Computed values

1. BeZnTe2 (I-42d): HLE16 (remark: doubtful) electron effective mass 0.20 m_e
2. La2InS4Cl (C2/m): PBEsol volume per atom 23 A^3/atom